DFT results

At the DFT (r2SCAN) level, the (001) surface of NbNiB2 in Pnma (4.1 Å film) shows an average DOS within approximately ±0.2 eV of the Fermi level of 0.578 states/eV per atom. At the r²SCAN+rVV10 level, ZrTi2Te6 (zirconium titanium telluride) in P-31m shows an average DOS within approximately ±0.2 eV of the Fermi level of 0.393 states/eV per atom.